ordered K0.5Na0.5ZnP (P-3m1)
functional: r2SCAN meta-GGA
formation energy: -0.57 eV per atom

V3Te2 (I4/mmm)
functional: rVV10
formation energy: -0.13 eV per atom

HfTa2NbC4 (Pmm2)
functional: DFT (PBEsol)
formation energy: -0.77 eV per atom

ordered BaS0.25Se0.75 (Pmmm)
functional: rMS-RPBEl
formation energy: -2.12 eV per atom

Ag5ScF8 (C2/m)
functional: DFT (PBEsol)
formation energy: -1.71 eV per atom

SiGeSb (P-3m1)
functional: DFT (PBEsol)
remark: doubtful: it relaxed to a cell whose proportions differ from the given one's by over 8%
formation energy: 0.28 eV per atom

ordered Cd0.75Zn0.25Se (Amm2)
functional: r2SCAN+SOC
remark: doubtful: it includes the strain energy of another functional's geometry
formation energy: -0.77 eV per atom

Ti4VPd3 (P4/mmm)
functional: PET-MAD-S 1.6 (machine-learned potential)
formation energy: -0.41 eV per atom

TiTaSb (I4/mmm)
functional: DFT-LDA
formation energy: -0.35 eV per atom

InZr2Ti (P4/mmm)
functional: r2SCAN meta-GGA
formation energy: -0.20 eV per atom

ZrNbGe2Sb2 (P4mm)
functional: DFT (PBEsol)
formation energy: -0.55 eV per atom

TlInS2-II
functional: r2SCAN meta-GGA
formation energy: -0.70 eV per atom